DFT results

| Compound | Symmetry | Method | Result |
|---|---|---|---|
| AlFe6Si | P4/mmm, No. 123 | r2SCAN meta-GGA | electric field gradient (EFG) V_zz at aluminum nuclei -0.52 ×10²¹ V/m²; electric field gradient asymmetry η at the aluminum nucleus 0.00; modulus of the aluminum nuclear quadrupole coupling e²Qq/h 1.85 MHz; highest Al NQR frequency 0.556 MHz; electric field gradient (EFG) V_zz at silicon nuclei -0.11 ×10²¹ V/m²; electric field gradient asymmetry η at the silicon nucleus 0.00 |
| Ag3In2(PO4)3 | C2/c | r2SCAN meta-GGA | bandgap (r2SCAN, SOC not included) 1.67 eV |
| Mg2Ag5Zn2 | P-6m2 | r2SCAN meta-GGA | position of the reflectivity dip 410 nm; reflectivity at the dip 65 % |
| AuPdSrBa | Amm2, No. 38 | r2SCAN meta-GGA | real part of the dielectric constant at a wavelength of 633 nm -2.8; Im(ε) at 633 nm 11 |
| Zn6TiSc | P-6m2, No. 187 | r2SCAN meta-GGA | position of the reflectivity dip 510 nm; reflectivity at the dip 46 % |
| CsAg2TcBr8 | P-1 | r²SCAN+rVV10 | distance between the nearest technetium and bromine atoms 2.51 Å; distance between the nearest silver and bromine atoms 2.63 Å; distance between the nearest cesium and bromine atoms 3.65 Å |
| CaV4S8 | Cm | r2SCAN meta-GGA | V/N 20.6 Å^3/atom |
| La2CaF8 | C2/m, No. 12 | r2SCAN meta-GGA | V/N 13.4 Å^3/atom |